substitutional Zn on the Si site 4.5 Å below the Mo/Si-terminated (110) surface of tetragonal MoSi₂; BEEF-vdW on rescaled rev-vdW-DF2 geometries (remark: the same calculation in rev-vdW-DF2 missed its lab check on pure metals); energy to replace one silicon atom with zinc using the elemental solids as reservoirs 1.26 eV
short-circuited Pt(111)/wurtzite AlN(0001)/Pt(111) capacitor, 10 cation planes thick, fcc Pt strained to fit the film, abrupt single-domain model; r2SCAN+rVV10 (remark: not checked against measurements; an electrode reconstructed); out-of-plane internal field E_int in the film (positive if parallel to the polarization) 0.2 MV/cm
noncrystalline SiO₂ surface with 4.1 OH per 100 Å², etch step (*O)3SiF + H2(g) → (*O)2SiHF + *OH (H2 breaking the Si-O back bond), at the Si that starts bonded to F at 1.58, O at 1.60, O at 1.61 and O at 1.63 Å, whose 1.63 Å bond breaks, 1.45 nm² cell; r2SCAN+rVV10 (remark: one patch of a glass that a learned potential made; one site of one small amorphous model; the reference surface relaxed to a lower form; the surface is metastable, as it has a lower form; charges from the smooth valence density); partial charge (Bader) on the reacting oxygen at the transition state -1.50 e; partial charge (Bader) on the reacting silicon at the transition state 3.20 e
amorphous gallium-zinc oxide (1:1 Ga:Zn), O atom (bonded to 2 Ga and 1 Zn; 2.74 Å from the defect) at an O vacancy (charge 0; the missing O was bonded to 2 Ga and 2 Zn; nearest metals Zn at 1.7 Å, Ga at 1.8 Å, Ga at 1.8 Å, Zn at 2.6 Å and Zn at 3.1 Å); r2SCAN meta-GGA (remark: not checked against measurements; a learned potential made the glass; with the core hole its sign may differ); initial-state chemical shift of the O 1s binding energy from its mean in the defect-free film -0.19 eV; O 1s BE shift (initial state only, same atom, defective minus pristine) 0.03 eV
amorphous indium-gallium oxide (1:5 In:Ga), O atom (bonded to 1 In and 2 Ga at 1.82 to 2.22 Å), defect-free, quenched sample 2; HSE06 on r2SCAN geometries (remark: such values missed their lab check; a learned potential made the glass); ¹⁷O quadrupole coupling constant (C_Q) 5.37 MHz
electron-induced heterolytic cleavage CF₃CH₂OH → OCH₂CF₃⁺ + H⁻ with isomerization of the cation in the gas phase, parent molecule: 2,2,2-trifluoroethanol; r2SCAN-D4//ωB97X-D3(BJ) (remark: not checked against measurements); thermodynamic threshold energy at 0 K 11.54 eV
Ru(0001) with 1.0×10¹⁴ cm⁻² Cl adsorbed on the terrace, etch step *RuO + *Cl → RuOCl(g) (the Ru is an adatom, and takes Cl from the terrace), 1.01 nm² cell; transition-state theory on rev-vdW-DF2//r2SCAN+rVV10 (remark: not checked against measurements; a higher saddle may lie on the way; the products lie above the transition state); log10 of the rate coefficient for barrier crossing in s⁻¹ at 25 °C 5.9; log10 of the rate coefficient for barrier crossing in s⁻¹ at 250 °C 9.0; log10 of the rate coefficient for barrier crossing in s⁻¹ at 600 °C 10.6
clean W(110), reaction HfCl4 → HfCl3* + Cl* at a full inhibitor layer of benzenethiol (bound by PhSH → C6H5* + S* + ½ H2; 2.0 per nm²), less one molecule per cell,, 1.48 nm² cell; r2SCAN+rVV10; Bader net atomic charge of the reacting W at the saddle point 0.05 e; Bader net atomic charge of the reacting Hf at the saddle point 2.04 e; Bader net atomic charge of the reacting Cl at the saddle point -0.62 e
copper (Cu) (space group Fm3̄m), interstitial boron atom paired with a substitutional phosphorus atom on the copper site, 108-site supercell, 1.86 Å apart, sharing no host neighbours, B beside 5 Cu; RPBE on rescaled r2SCAN geometries (remark: not checked against measurements; the lone B has another site of nearly the same energy); pair binding energy (positive when binding is favorable) 0.480 eV
a-Al₂O₃-coated a-In₃GaZn₂O₈, Zn atom (bonded to 3 O at 1.88 to 2.21 Å and 1 N at 1.98 Å; bonded to the added N; 0.2 Å into the amorphous In3GaZn2O8 from the interface) at an O vacancy with added NH (charge 0; 1.1 Å into the amorphous In3GaZn2O8 from the interface) in a stack; HSE06 hybrid DFT (remark: one small model of the interface); ground-state intrinsic atomic orbital (IAO) charge on the zinc atom 1.52 e
gas-phase silylation TiCpCl3 + SiH4 → Ti(SiH3)Cl3 + CpH; ωB97X-D3(BJ); singlet TS entropy relative to isolated reactants (T = 298 K, p = 1 bar) -149.3 J/(mol K); zero-point vibrational energy contribution to the enthalpy of activation from separated reactants along the singlet path -2.1 kJ/mol
butanal adsorbed on bare TiN(100), coverage 0.86 per nm², intact; r2SCAN+rVV10; E_def(surface) 1.26 eV; adsorbate contribution to the deformation energy 2.61 eV; interaction energy (E_int) of the distorted fragments, adsorbate and surface -5.47 eV; nonlocal dispersion contribution to the adsorption energy -0.39 eV
surface-hydroxylated m-ZrO₂(1̄11) (4.5 OH_br/nm²), N atom (in C6H18N3O3Zr; bonded to 2 C and Zr) of the adsorbed product of the step O-Zr(NMe2)3* + O3 → O-Zr(NMe2)2(NMeCH2-OOOH)* (earlier: Zr(NMe2)4 binds at O-H and loses NMe2 as HNMe2), coverage 0.75 per nm²; r2SCAN ΔSCF on r2SCAN+rVV10 geometries (remark: not checked against measurements; the product may have lower forms); N 1s core-electron binding energy shift (ΔCEBE) from N attached to 2 C and one Zr in gaseous Zr(N(CH3)2)4 -0.49 eV; initial-state component of the N 1s chemical shift with respect to nitrogen bonded to 2 C and one Zr in gaseous tetrakis(dimethylamino)zirconium 0.42 eV; final-state (screening) part of the N 1s shift (relative to N bonded to 2 C and Zr in gaseous Zr(NMe2)4) -0.91 eV
Sc₂O₃ (amorphous), reaction Sc-O + H2O → Sc-OH + H-O of one molecule with one Sc-O bond, at one 2.04 Å bond picked as typical, with the attacked Sc bonded to 5 O, and the leaving O to 4 Sc at angles of 88°, 89° and 134° to the bond; PBE0-D3(BJ) on r2SCAN+rVV10 geometries (remark: the same calculation in r2SCAN+rVV10 missed its lab check on reaction energies; a learned potential made the glass; other bonds change too; the search is unsure in glasses with a metal; the molecule falls apart with no barrier; the attacked bond doesn't fully break); ΔE_rxn (vs. free molecule + empty glass, negative = favourable) 0.58 eV
gallium(III) phosphide (GaP), C_Ga; r2SCAN with HSE06 band edges (remark: this method missed its lab check on levels); zero-phonon line for electron capture in charge state +1 1.25 eV; relaxation energy for electron capture in charge state +1 0.33 eV; average vibrational quantum for electron capture by a centre of charge +1 24 meV; lower bound to the Huang-Rhys S factor for electron capture at a centre in charge state +1 13.6; classical ΔEb for nonradiative electron capture at charge +1 0.64 eV; PL band width W(300 K) for electron capture by the +1 state 0.32 eV
amorphous indium-zinc oxide (5:1 In:Zn), O atom (bonded to 4 In; 2.96 Å from the defect) at an O vacancy holding one H (charge +1; as H on metal; the missing O was bonded to 3 In; nearest metals In at 2.1 Å, In at 2.3 Å, In at 2.5 Å, In at 3.1 Å and In at 3.2 Å); r2SCAN meta-GGA (remark: such values missed their lab check; a learned potential made the glass); ¹⁷O quadrupole coupling constant (C_Q) -2.48 MHz; EFG asymmetry parameter η 0.44
amorphous mixed oxide of indium, gallium and zinc in the atomic proportions 3:2:1, O atom (bonded to 2 In and 2 Ga; 2.66 Å from the defect) at interstitial H (charge -1; as H on metal; nearest metals Ga at 1.8 Å, In at 2.0 Å, Zn at 2.4 Å, In at 2.5 Å and Ga at 2.8 Å); LAK on r2SCAN geometries (remark: such values missed their lab check; a learned potential made the glass; usually not the lowest form at this charge; includes a lasting rearrangement of the glass; the sign means little, as η is near 1); ¹⁷O quadrupole coupling constant (C_Q) 2.19 MHz
ordered Ga₀.₁₂₅Al₀.₈₇₅N (space group Cm), Coᵢ, an ordered alloy; HSE06 hybrid DFT (remark: a lower state may be missing; less sure for a partly filled d or f shell; a charge may not be stable; the host's gap may be too narrow; this method missed its lab check); (+2/+3) defect level above the top of the valence band 0.16 eV; (+2/+3) defect level below the bottom of the conduction band 5.07 eV
amorphous In-Ga-Zn oxide (In:Ga:Zn = 2:2:1), Zn atom (bonded to 4 O at 1.89 to 1.98 Å), defect-free, quenched sample 1; LAK on r2SCAN geometries (remark: such values missed their lab check; a learned potential made the glass); QCC C_Q for Zn-67 11.1 MHz
bare Mo(110), reaction Mo(PhEt)2 → C16H19Mo* + H* (by C-H scission; Mo(PhEt)2 = bis(ethylbenzene)molybdenum) at a full inhibitor layer of bis(dimethylamino)dimethylsilane (bound by SiMe2(NMe2)2 → SiC6H17N2* + ½ H2; 2.0 per nm²), less one molecule per cell,, 1.54 nm² cell; r2SCAN+rVV10 (remark: a spectator ligand has slipped on or left its metal); d(C–H) of the reacting pair at the TS 1.36 angstrom; d(H–Mo) of the reacting pair at the TS 2.19 angstrom; d(C–Mo) of the reacting pair at the TS 3.53 angstrom
a regular O atom near the interface of amorphous HfO2 on amorphous In3GaZn2O8, 6.4 Å into the amorphous In3GaZn2O8 from interface 1, total charge +1, reaction: O-H → H on another O, sought towards the channel's middle; r2SCAN meta-GGA (remark: one path at one site in one model; may include a change elsewhere in the stack; not checked against measurements); Ea,fwd 0.32 eV; reverse energy barrier 0.04 eV; total-energy change from initial to final state 0.28 eV
amorphous mixed oxide of indium, gallium and zinc in the atomic proportions 1:3:6, O atom (of those within 4 Å) whose 1s level changes most at an O vacancy (charge 0); r2SCAN with a full core hole (remark: such values missed their lab check; a learned potential made the glass; some sites may ionize in a larger cell; some sites include a lasting rearrangement of the glass); average defect-induced shift in the oxygen K-edge absorption onset over 17 sites, each referenced to the same atom without the defect -0.33 eV; O K-edge absorption onset shift relative to the same atom without the defect, minimum over 17 sites -0.82 eV; change in onset energy of an atom's O K-edge absorption on introducing the defect, highest of 17 sites 0.29 eV; O K-edge NEXAFS onset shift scatter (1σ, N = 17 sites) 0.29 eV; O K-edge XANES onset energy shift with respect to the same atom in the defect-free host, averaged over the 3 sites where the absorber is bonded to 2 Ga and 1 Zn -0.31 eV; O K-edge XANES onset energy shift with respect to the same atom in the defect-free host, averaged over the 6 sites where the absorber is bonded to 1 Ga and 3 Zn -0.40 eV
V_O near the GeO₂/Ge(001) interface, 2.5 Å into the amorphous GeO2 from interface 2, at a site bonded to 2 Ge; TASK (remark: one site in one model; one charge is only metastable; the same calculation in HSE06 missed its lab check); 0/-1 CTL with respect to the VBM of Ge 1.10 eV
Cu₄Zr₃Si₆ (space group I4/mmm), r2SCAN structure; LAK + Boltzmann transport with a constant mean free path (remark: not checked against measurements); transverse Lorentz-force magnetoresistance Δρ/ρ (mean over three axes, B × MFP = 100 T nm) 3.6 %; transverse Lorentz-force magnetoresistance Δρ/ρ (mean over three axes, B × MFP = 1000 T nm) 83 %; three-axis-averaged longitudinal orbital magnetoresistance at Bλ = 100 T·nm 1.7 %; three-axis-averaged longitudinal orbital magnetoresistance at Bλ = 1000 T·nm 22 %
interstitial B at the (131) twin boundary of C54-TiSi₂, 1.37 solute atoms per nm², with a the shortest axis and c the longest; RPBE (remark: not checked against measurements); lowest segregation energy relative to the same kind of site in bulk TiSi₂ (negative if bound) -0.31 eV
gas-phase reaction TiCl3(OtBu) → TiCl3 + OtBu; a collision-limit estimate on PBE0-D3(BJ) (remark: not checked against measurements); log₁₀ of the upper-bound high-pressure-limit rate coefficient in s⁻¹ at 200 °C -24.5; log₁₀ of the upper-bound high-pressure-limit rate coefficient in s⁻¹ at 300 °C -16.9; log₁₀ of the upper-bound high-pressure-limit rate coefficient in s⁻¹ at 400 °C -11.6
InGaZnO4 (space group P2/m), N on O's site next to N on O's site, Ga and Zn ordered in rows, charge +2, C1 symmetry, atom: one of the defect's two N, with 1 N, 1 Zn and 1 In as neighbours; r2SCAN meta-GGA (remark: the ground state's spin is unsure); ωE (stiffest axis, all other atoms clamped) 963 cm-1; Einstein wavenumber along the intermediate principal axis (all other atoms fixed) 507 cm-1; single-atom vibrational frequency in the softest direction with all other atoms frozen 260 cm-1
amorphous mixed oxide of indium, gallium and zinc in the atomic proportions 2:1:1, O atom (bonded to 2 In and 1 Zn; 3.93 Å from the defect) at interstitial H (charge -1; as a hydroxyl; nearest metals In at 2.6 Å, In at 2.6 Å, Ga at 2.6 Å, In at 3.0 Å and In at 3.1 Å); r2SCAN meta-GGA (remark: not checked against measurements; a learned potential made the glass; it may ionize in a larger cell; metals trap two of the electrons, and in HSE06 such forms are almost never as stable as charge +1; includes a lasting rearrangement of the glass; without the cell's charged background, about 0.2 eV higher per unit of positive charge; with the core hole its sign may differ); initial-state chemical shift of the O 1s binding energy from its mean in the defect-free film -0.17 eV; O 1s BE shift (initial state only, same atom, defective minus pristine) -0.21 eV
Rh substituting for Mo in free-standing monolayer 2H-MoTe₂; HSE06 hybrid DFT (remark: such sites, shapes and spins missed their lab check); atomic charge of Rh by Bader partitioning, total charge 0 -0.34 e; minimum Rh–Te distance for defect charge -1 2.61 angstrom; atomic charge of Rh by Bader partitioning, total charge -1 -0.32 e
SiF₃CH₃* dissociation into CH₃* and SiF₃* on Ir(111); rev-vdW-DF2 (remark: this method missed its lab check; a much lower path may exist; DFT didn't follow the whole path); activation energy (Ea) relative to the adsorbed reactant state 1.17 eV; Ea,app (from the gas-phase reactant) 0.88 eV
dimer-reconstructed Si(100)-(2×1) surface with each dimer atom capped by one F, etch step (*Si)2(*SiF)Si• + CCl4(g) → (*Si)2(*SiF)SiCl + CCl3(g) (the dangling bond taking Cl from CCl4), 1.18 nm² cell; rev-vdW-DF2//r2SCAN+rVV10 (remark: r2SCAN+rVV10 missed its lab check on barriers; no saddle was found; semilocal DFT tends to lower or remove radicals' barriers; the barrier from the intact adsorbed state is unknown); max_(i<j) (Ej − Ei) along the reaction path, including desorption 0.20 eV
reactant complex of the gas-phase protolysis Cu(iPr-amd) + HCOOH → Cu(HCOO) + HiPr-amd, singlet; HiPr-amd: N,N'-diisopropylacetamidine, iPr-amd: N,N'-diisopropylacetamidinate; PBE0-D3(BJ)//ωB97X-D3(BJ) (remark: not checked against measurements); ΔH(298 K) relative to separated reactants -74.2 kJ/mol